DFT results

MS0 gives SnPt₃Ge₂ (P6/mmm) (at the lattice parameters of SnCo₃Ge₂) a density of states within about 0.2 eV of the Fermi energy of 0.525 states/eV per atom.
MS-PBEl predicts that LaY₂Sn (P4mm) has a density of states within about 0.2 eV of the Fermi energy of 0.954 states/eV per atom and a ⟨vF⟩ of 2.944 10⁵ m/s.
HSEsol+SOC predicts that AlHf₄N₄ (I4/m) (at a pressure of 16 GPa) has a density of states within about 0.2 eV of the Fermi energy of 0.326 states/eV per atom.
GGA-PBEsol predicts that Cr3Si-type Ti₃Pt ((111)-plane biaxial strain: +2%, cell clamped out of plane) has a density of states within about 0.2 eV of the Fermi energy of 1.278 states/eV per atom, an E_strain of 13.90 meV/atom and a mean in-plane normal stress in the tension-positive convention of 6.836 GPa.
r²SCAN predicts that BaSr₃Zn₂ (P4mm) (under uniaxial strain of +2% in the [001] direction, other dimensions fixed) has a density of states within about 0.2 eV of the Fermi energy of 0.826 states/eV per atom, an E_strain of 1.661 meV/atom and a uniaxial stress (tension positive) of 0.643 GPa.
r2SCAN+SOC gives TiIrPtNi (Pmmm) (remark: doubtful: the cells may be in different spin or electronic states, so their differences needn't come from the stated change) a density of states within about 0.2 eV of the Fermi energy of 0.777 states/eV per atom.
PBEsol+SOC gives IrPt (P4/nmm) a density of states within about 0.2 eV of the Fermi energy of 1.132 states/eV per atom.
GGA-PBEsol gives Sc₇In (Fm3̄m) a density of states within about 0.2 eV of the Fermi energy of 1.400 states/eV per atom, a G_VRH of 32.00 GPa, a modulus of elasticity (Hill average) of 81.59 GPa, an elastic constant C11 of 83.09 GPa, an elastic constant C12 of 49.03 GPa and an elastic constant C44 of 48.76 GPa.
GGA-PBEsol gives NiAgAl₄ (P4/mmm) a density of states within about 0.2 eV of the Fermi energy of 0.361 states/eV per atom.
BEEF-vdW predicts that ScPd₂ (Fddd) has a density of states within about 0.2 eV of the Fermi energy of 0.496 states/eV per atom.
r²SCAN predicts that Al2B3As3Sb2 (Imm2) (at 8 GPa) (remark: doubtful: the k-mesh, or the interpolation on it, may be too coarse) has a density of states within about 0.2 eV of the Fermi energy of 0.166 states/eV per atom.
r²SCAN predicts that WPtGe (P4/nmm) has a density of states within about 0.2 eV of the Fermi energy of 0.642 states/eV per atom, a direction-averaged ωp of 4.300 eV, a Drude plasma frequency for light polarized in the basal plane of 4.962 eV, a directionally averaged resistivity–mean free path product of 12.96 10⁻¹⁶ Ω m², a ρλ figure of merit for basal-plane transport of 9.898 10⁻¹⁶ Ω m² and a ρλ along the c-axis of 33.91 10⁻¹⁶ Ω m².